ωB97M-V//PBE0-D3(BJ) gives the gas-phase reaction PMe2(NHMe) → PMe2 + NHMe (remark: not checked against measurements) a bond dissociation enthalpy, ΔH_298 of 319.7 kJ/mol, a Gibbs free energy of reaction at 298 K and 1 bar of 266 kJ/mol, a Gibbs free energy of reaction at 500 K and 1 bar of 230 kJ/mol and a Gibbs free energy of reaction at 700 K and 1 bar of 195 kJ/mol.
ωB97M(2)//PBE0-D3(BJ) predicts that the gas-phase reaction AlMe2(NHiPr) → AlMe2 + NHiPr (remark: not checked against measurements) has a bond dissociation enthalpy, ΔH_298 of 436.4 kJ/mol.
CCSD(T)//PBE0-D3(BJ) gives the gas-phase reaction AlMe2(OiPr) → AlMe(OiPr) + Me (remark: not checked against measurements) a bond dissociation enthalpy, ΔH_298 of 344.8 kJ/mol.
ωB97M(2)//PBE0-D3(BJ) gives the gas-phase reaction TiF4(NMe3) → TiF4 + NMe3 (remark: not checked against measurements) a bond dissociation enthalpy, ΔH_298 of 96.4 kJ/mol.
ωB97M-V//PBE0-D3(BJ) predicts that the gas-phase reaction SnCl3(StBu) → SnCl3 + StBu (remark: not checked against measurements) has a bond dissociation enthalpy, ΔH_298 of 276.5 kJ/mol, a Gibbs free energy of reaction at 298 K and 1 bar of 222 kJ/mol, a Gibbs free energy of reaction at 500 K and 1 bar of 183 kJ/mol and a Gibbs free energy of reaction at 700 K and 1 bar of 144 kJ/mol.
r²SCAN-D4//PBE0-D3(BJ) gives the gas-phase reaction SnCl3(OCH2CF3) → SnCl3 + OCH2CF3 (remark: not checked against measurements) a bond dissociation enthalpy, ΔH_298 of 281.8 kJ/mol.
ωB97M-V//PBE0-D3(BJ) gives the gas-phase reaction NbH5 → NbH4 + H (remark: not checked against measurements) a bond dissociation enthalpy, ΔH_298 of 228.6 kJ/mol, a Gibbs free energy of reaction at 298 K and 1 bar of 199 kJ/mol, a Gibbs free energy of reaction at 500 K and 1 bar of 178 kJ/mol and a Gibbs free energy of reaction at 700 K and 1 bar of 157 kJ/mol.
ωB97M(2)//PBE0-D3(BJ) gives the gas-phase reaction SnMe3(NH2) → SnMe3 + NH2 (remark: not checked against measurements) a bond dissociation enthalpy, ΔH_298 of 330.4 kJ/mol.
CCSD(T)//PBE0-D3(BJ) predicts that the gas-phase reaction Cr(CO)5 → Cr(CO)4 + CO has a bond dissociation enthalpy, ΔH_298 of 162.0 kJ/mol.
ωB97M(2)//PBE0-D3(BJ) predicts that the gas-phase reaction GaMe2(OAc) → GaMe2 + OAc (remark: not checked against measurements) has a bond dissociation enthalpy, ΔH_298 of 495.8 kJ/mol.
ωB97M(2)//PBE0-D3(BJ) gives the gas-phase reaction MnCp(CO)2(SMe2) → MnCp(CO)2 + Me2S (remark: this method missed its lab check; far from the other functionals; a ground state's spin is unsure) a bond dissociation enthalpy, ΔH_298 of 240.5 kJ/mol.
CCSD(T)//PBE0-D3(BJ) gives the gas-phase reaction HfCp(OH)3 → HfCp(OH)2 + OH (remark: not checked against measurements) a bond dissociation enthalpy, ΔH_298 of 517.6 kJ/mol.
ωB97M(2)//PBE0-D3(BJ) gives the gas-phase reaction La(hfac)3 → La(hfac)2 + hfac (hfac: hexafluoroacetylacetonato) (remark: not checked against measurements) a bond dissociation enthalpy, ΔH_298 of 472.1 kJ/mol.
ωB97M-V//PBE0-D3(BJ) predicts that the gas-phase reaction Ru(dmap)3 → Ru(dmap)2 + dmap (dmap: 1-dimethylamino-2-propoxo) (remark: not checked against measurements; a ground state's spin is unsure) has a bond dissociation enthalpy, ΔH_298 of 276.4 kJ/mol, a Gibbs free energy of reaction at 298 K and 1 bar of 201 kJ/mol, a Gibbs free energy of reaction at 500 K and 1 bar of 151 kJ/mol and a Gibbs free energy of reaction at 700 K and 1 bar of 101 kJ/mol.
ωB97M-V//PBE0-D3(BJ) predicts that the gas-phase reaction GeH2(CO) → GeH2 + CO (remark: not checked against measurements) has a bond dissociation enthalpy, ΔH_298 of 62.2 kJ/mol, a Gibbs free energy of reaction at 298 K and 1 bar of 24 kJ/mol, a Gibbs free energy of reaction at 500 K and 1 bar of -3 kJ/mol and a Gibbs free energy of reaction at 700 K and 1 bar of -28 kJ/mol.
ωB97M-V//PBE0-D3(BJ) predicts that the gas-phase reaction Y(nPr)3 → Y(nPr)2 + nPr (remark: not checked against measurements) has a bond dissociation enthalpy, ΔH_298 of 287.8 kJ/mol, a Gibbs free energy of reaction at 298 K and 1 bar of 225 kJ/mol, a Gibbs free energy of reaction at 500 K and 1 bar of 182 kJ/mol and a Gibbs free energy of reaction at 700 K and 1 bar of 140 kJ/mol.
ωB97M(2)//PBE0-D3(BJ) predicts that the gas-phase reaction LaCl2(NCO) → LaCl2 + NCO (remark: not checked against measurements) has a bond dissociation enthalpy, ΔH_298 of 510.5 kJ/mol.
ωB97M-V//PBE0-D3(BJ) gives the gas-phase reaction ZnEt2(thf) → ZnEt2 + THF (thf: tetrahydrofuran) (remark: not checked against measurements) a bond dissociation enthalpy, ΔH_298 of 32.5 kJ/mol, a Gibbs free energy of reaction at 298 K and 1 bar of -17 kJ/mol, a Gibbs free energy of reaction at 500 K and 1 bar of -53 kJ/mol and a Gibbs free energy of reaction at 700 K and 1 bar of -88 kJ/mol.
PBE0-D3(BJ) gives the gas-phase reaction GeCl3(dmae) → GeCl3 + dmae (dmae: 2-dimethylaminoethoxo) (remark: not checked against measurements) a bond dissociation enthalpy, ΔH_298 of 338.7 kJ/mol and a molar reaction entropy Δ_rS_m at 298 K and 1 bar of 220 J/(mol K).
CCSD(T)//PBE0-D3(BJ) predicts that the gas-phase reaction AlEt2Cl → AlEt2 + Cl (remark: not checked against measurements) has a bond dissociation enthalpy, ΔH_298 of 508.6 kJ/mol.
ωB97M(2)//PBE0-D3(BJ) gives the gas-phase reaction B(SiH3)Cl2 → B(SiH3)Cl + Cl (remark: not checked against measurements) a bond dissociation enthalpy, ΔH_298 of 495.5 kJ/mol.
ωB97M-V//PBE0-D3(BJ) predicts that the gas-phase reaction IrCp(CO)(OH2) → IrCp(OH2) + CO (remark: not checked against measurements) has a bond dissociation enthalpy, ΔH_298 of 258.6 kJ/mol, a Gibbs free energy of reaction at 298 K and 1 bar of 206 kJ/mol, a Gibbs free energy of reaction at 500 K and 1 bar of 171 kJ/mol and a Gibbs free energy of reaction at 700 K and 1 bar of 135 kJ/mol.
CCSD(T)//PBE0-D3(BJ) gives the gas-phase reaction BiCl2(NHMe) → BiCl2 + NHMe (remark: not checked against measurements) a bond dissociation enthalpy, ΔH_298 of 213.3 kJ/mol.
ωB97M-V//PBE0-D3(BJ) predicts that the gas-phase reaction W(CO)5(NH3) → W(CO)5 + NH3 (remark: this method missed its lab check) has a bond dissociation enthalpy, ΔH_298 of 134.4 kJ/mol, a Gibbs free energy of reaction at 298 K and 1 bar of 92 kJ/mol, a Gibbs free energy of reaction at 500 K and 1 bar of 62 kJ/mol and a Gibbs free energy of reaction at 700 K and 1 bar of 32 kJ/mol.
r²SCAN-D4//PBE0-D3(BJ) predicts that the gas-phase reaction Ir(allyl)(CO)2 → Ir(CO)2 + allyl (remark: not checked against measurements; spin-orbit coupling is treated only roughly) has a bond dissociation enthalpy, ΔH_298 of 327.1 kJ/mol.
r²SCAN-D4//PBE0-D3(BJ) gives the gas-phase reaction Zr(MeCp)(OEt)3 → Zr(MeCp)(OEt)2 + OEt (remark: not checked against measurements) a bond dissociation enthalpy, ΔH_298 of 423.5 kJ/mol.
ωB97M-V//PBE0-D3(BJ) gives the gas-phase reaction GaH2(iBu) → GaH2 + iBu (remark: not checked against measurements) a bond dissociation enthalpy, ΔH_298 of 301.5 kJ/mol, a Gibbs free energy of reaction at 298 K and 1 bar of 249 kJ/mol, a Gibbs free energy of reaction at 500 K and 1 bar of 213 kJ/mol and a Gibbs free energy of reaction at 700 K and 1 bar of 177 kJ/mol.
r²SCAN-D4//PBE0-D3(BJ) gives the gas-phase reaction ZnMe2(NCMe) → ZnMe2 + MeCN (NCMe: acetonitrile) (remark: not checked against measurements; a ligand is only loosely held) a bond dissociation enthalpy, ΔH_298 of 14.9 kJ/mol.
r²SCAN-D4//PBE0-D3(BJ) predicts that the gas-phase reaction MnH(CO)5 → MnH(CO)4 + CO (remark: this method missed its lab check) has a bond dissociation enthalpy, ΔH_298 of 202.3 kJ/mol.
CCSD(T)//PBE0-D3(BJ) gives the gas-phase reaction Ge(NH2)2 → Ge(NH2) + NH2 (remark: not checked against measurements) a bond dissociation enthalpy, ΔH_298 of 350.3 kJ/mol.
ωB97M(2)//PBE0-D3(BJ) gives the gas-phase reaction TiI(NMe2)3 → Ti(NMe2)3 + I a bond dissociation enthalpy, ΔH_298 of 357.4 kJ/mol.
r²SCAN-D4//PBE0-D3(BJ) predicts that the gas-phase reaction LaCp2(OEt) → LaCp2 + OEt (remark: not checked against measurements) has a bond dissociation enthalpy, ΔH_298 of 443.7 kJ/mol.